We ran r²SCAN on a two-dimensional crystal of GeSSe and found that its calculated VBM–CBM gap is 0.4 eV. When orthorhombic indium gallium antimonide (In2GaSb3) in Imm2, no. 44 is calculated with GGA-PBEsol, the lowest optical phonon frequency at Γ (imaginary shown as negative) is 39.03 1/cm. We ran PET-OMAD-S (machine-learned potential) on rhombohedral NaYAsBr in R3m, no. 160 (-2% biaxial strain parallel to (0001)) and found that its V/N is 26 A^3/atom. When TaVSi4 in P6222 is calculated with PET-OMat-S (machine-learned potential), the V/N is 14 A^3/atom. We ran GW (G0W0@LDA) on B1 zinc(II) oxide and found that its calculated direct gap Eg,dir is 3.336 eV. Experimentally, ZnO (hexagonal, P63mc) has a band gap of 3.3 eV. When orthorhombic tantalum niobium carbide (TaNb2C3) in Immm, no. 71 is calculated with r²SCAN, the V/N is 11 A^3/atom. We ran r²SCAN on cubic scandium phosphide (ScP) in Fm-3m, no. 225 (same cell size and shape as ScAs) (remark: without LO-TO splitting) and found that its ω_max(Γ) is 244 1/cm. When trigonal gallium aluminum phosphide (GaAlP2) in P3m1, no. 156 is calculated with GGA-PBE (remark: without LO-TO splitting), the ω_max(Γ) is 425 1/cm. When monoclinic indium scandium oxide (InScO3) in C2/m, no. 12 is calculated with GGA-PBEsol, the static dielectric constant κ is 19. When cubic tin (Sn) in Ia-3, no. 206 is calculated with r²SCAN, the DOS near EF (about ±0.2 eV) is 0.235 states/eV per atom. We ran LDA on monoclinic AsGaAl2N4 in Pm, no. 6 and found that its calculated VBM–CBM gap is 0.3 eV. We ran PET-OMAD-S (machine-learned potential) on CdAgPO4 in Cmcm (-1% biaxial strain in the (001) plane) and found that its V/N is 12 A^3/atom.